DFT results

PBEsol run on SnZr2N [P6_3/mmc] finished: electrical resistivity at 300 K = 16.2 uOhm cm